Calculated properties

* LaTiNO2 (Pmma), at p = 5 GPa: DFT (r2SCAN) cell parameter a 5.574 Å, lattice parameter b 3.831 Å, unit-cell edge length c 5.626 Å, D_calc 6.435 g cm⁻³, mean NN distance 2.071 Å, shortest O–neighbor distance in the first coordination shell 1.935 Å